Within vdW-DF-C09, Fe3LaCaSrO9 (#156) is found to have an electronic density of states near the Fermi level (within about 0.4 eV) of 0.326 states/eV per atom, a spin polarization near the Fermi level of -49.13 % and a maximum spin magnetic moment on a single atom of 2.708 μ_B.
Within HSE06, a Ni_Co center in PdCoP (#129) (1-in-8 replacement) is found to have an electronic density of states near the Fermi level (within about 0.4 eV) of 0.234 states/eV per atom.
Within r2SCAN+SOC, SrRh2P2 (I4/mmm) is found to have an electronic density of states near the Fermi level (within about 0.4 eV) of 0.624 states/eV per atom.
Within rev-vdW-DF2+U, Co3AsO8 (#166) is found to have an electronic density of states near the Fermi level (within about 0.4 eV) of 0.585 states/eV per atom, a spin polarization near the Fermi level of 38.67 % and a maximum spin magnetic moment on a single atom of 2.656 μ_B.